Calculated properties

AlN(0001), with NH2 on three in four of the top Al atoms and NH3 on the rest, after adsorbing 1.0 HF per nm², 1.00 nm² cell by r2SCAN+rVV10 (remark: the polar slab has an unscreened field) => q_N from Bader analysis before modification, averaged over surface N that will bond to 1 added H -1.53 e, average Bader charge on surface N atoms with 1 added H, after surface modification -1.46 e
Si(100) 2×1 with both atoms of every dimer bearing one H, and Cl in place of 1.7 H per nm², 1.18 nm² cell by r2SCAN+rVV10 => q_Si from Bader analysis before modification, averaged over surface Si that will bond to 1 added Cl 0.68 e, average Bader charge on surface Si atoms with 1 added Cl, after surface modification 0.65 e, average initial length of the Si–Si back bonds left unbroken by the modification, for surface Si atoms that bond to 1 added Cl 2.373 Å, mean bond distance from surface Si carrying 1 added Cl to its back-bonded Si neighbors, intact bonds, after modification 2.374 Å
initially clean cubic TaN(100) after adsorption of 5.2 F atoms per nm², 0.77 nm² cell by r2SCAN+rVV10 (remark: r2SCAN+rVV10's magnetism here may be an artefact; the starting surface has a lower form) => q_Ta from Bader analysis before modification, averaged over surface Ta that will bond to 1 added F 1.90 e, average Bader charge on surface Ta atoms with 1 added F, after surface modification 2.39 e, initial mean bond distance to back-bonded N neighbors, intact bonds, for surface Ta that takes up 1 added F 2.189 Å, mean Ta–N back-bond length after modification, intact back bonds of surface Ta bonded to 1 added F 2.203 Å
reconstruction of the clean β-phase Ga2O3 (010) face, after HBr adsorption (5.1 molecules nm⁻²), 1.37 nm² cell by r2SCAN+rVV10 (remark: a rebuilt layer, which a real surface needn't reach) => q_Ga from Bader analysis before modification, averaged over surface Ga that will bond to 1 added Br 1.93 e, average Bader charge on surface Ga atoms with 1 added Br, after surface modification 1.85 e, initial mean bond distance to back-bonded O neighbors, intact bonds, for surface Ga that takes up 1 added Br 1.978 Å, mean Ga–O back-bond length after modification, intact back bonds of surface Ga bonded to 1 added Br 1.918 Å